## TaCoNiIr (Pmmm)
r²SCAN results
calculated energy gap including spin-orbit interaction: 0.00 eV

## V4W3Cr2 (C2/m)
r²SCAN results
ε2 at 0.5 eV excluding the intraband (Drude) term: 90
ε2 at 0.75 eV excluding the intraband (Drude) term: 52
ε2 at 1 eV excluding the intraband (Drude) term: 36
ε2 at 1.25 eV excluding the intraband (Drude) term: 31
ε2 at 1.5 eV excluding the intraband (Drude) term: 30
ε2 at 2 eV excluding the intraband (Drude) term: 26

## Sc2NbRu5B2 (P4/mbm)
r²SCAN results
average interband dielectric loss factor ε″ over the 800–2500 nm band: 33

## Sm2B4O9 (P-1)
r²SCAN shifted to the HSE06 gap results
index of refraction at 47° to the b-axis for a wavelength of 589 nm: 1.80
refractive index for 589 nm light polarised at an angle of 19° to the a-axis: 1.83
refractive index (589 nm, 26° from c): 1.84